At the the study of a magnetic slab (r²SCAN) level, tetragonal Co₂MnTaSb₂ in I4̄2d, No. 122 (face: (1 1 2)) shows a calculated gap in one spin of a magnetic metal's face of 0.00 eV.